DFT results

formula & system & theory & remark & E$_{B}$(O 1s) − ⟨E$_{B}$(O 1s, defect-free film)⟩ [eV] \\
\hline
low-density amorphous InGaZnO$_{4}$ (5.24 g/cm³) & O atom (of a hydroxyl; neighbours Ga at 1.94 Å (which has 4 O), Zn at 2.11 Å (4 O), In at 2.24 Å (6 O); H at 0.974 Å; 0.97 Å from the defect) at interstitial H (charge +1; as a hydroxyl; nearest metals Ga at 2.3 Å, Zn at 2.6 Å, In at 2.6 Å, Zn at 3.1 Å and Zn at 3.4 Å) & r2SCAN ΔSCF & a learned potential made the glass; without the cell's charged background, about 0.2 eV higher per unit of positive charge & 2.22 \\